Computed values

formula, case, theory, remark, result
HfCl₄ + HBr → HfBrCl₃ + HCl (gas-phase protonolysis), -, CCSD(T)//ωB97X-D3(BJ), "the same calculation in ωB97M-V missed its lab check on activation energies; its basis overbinds saddles with such heavy atoms, so the barrier is probably too low", "activation enthalpy at 298 K (from separated reactants, singlet path) 23.7 kJ/mol"
"SiO₂(101) (α-cristobalite, 4.9 single silanols/nm²)", "reaction O-AlMeCl* + H2O2 → O-AlCl(OOH)* + CH4 (co-reactant's ligand exchange; following O-H* + AlMe2Cl → O-AlMeCl* + CH4; the grafted Al is bonded to one O and one OH of the surface), 1.63 nm² cell", transition-state theory on rev-vdW-DF2//r2SCAN+rVV10, r2SCAN+rVV10 missed its lab check on barriers, "log10 of the rate constant of crossing the barrier in s⁻¹ (from the adsorbed state, 300 °C) 4.2; log10 of the rate constant of crossing the barrier in s⁻¹ (from the adsorbed state, 400 °C) 5.4"
three-N-backbonded Si dangling bond near the interface of SiO₂ on Si₃N₄, "6.8 Å into the amorphous Si3N4 from interface 1, total charge 0, reaction: Si-H → bare Si + H on a nearby anion", DFT (r2SCAN), one path at one site in one model; not checked against measurements, forward barrier 2.63 eV; reverse barrier 0.64 eV; reaction energy (final less initial state) 1.99 eV
MoS₂ monolayer after addition of O at an areal density of 5.7 per square nanometre, "recoil ejection of S from the surface, kick along the outward normal to the S atom, which has 2 S-Mo and 1 S-S bonds to the surface and lies 4.55 Å below the highest atom, 1.40 nm² cell at 0 K, one trajectory after a recoil of 6.802 eV", r2SCAN molecular dynamics, -, gain in potential energy (at 96.85 fs) 4.18 eV; gain in potential energy (at 117.7 fs) 4.07 eV; gain in potential energy (at 138.7 fs) 4.35 eV